DFT results

r²SCAN+rVV10 gives InBi (P4/nmm) a K0 of 36 GPa.

r2SCAN meta-GGA predicts that Zr5Ge4 (Pnma) has a K0 of 129 GPa.